DFT results

Crystal & Theory & Remark & Vacancy formation energy of Rh [eV] & Formation energy E$_{f}$ of the Rh self-interstitial defect [eV] \\
\hline
Rh self-diffusion in bulk Rh & rev-vdW-DF2 & the same calculation in r2SCAN missed its lab check & 1.92 & 6.53 \\